TASK predicts that tetragonal Y5CSe4 (space group No. 87) has a density of states N(E) averaged over approximately EF ± 0.2 eV of 0.417 states/eV per atom. r²SCAN predicts that monoclinic La3AsS3 (space group No. 11) has a shear modulus (VRH average) of 28.71 GPa, a Young's modulus (Voigt–Reuss–Hill average) of 74.72 GPa, a ν_VRH of 0.301, an aggregate compressional wave velocity VP of 4.596 km s⁻¹ and a shear sound speed (polycrystalline) of 2.452 km s⁻¹.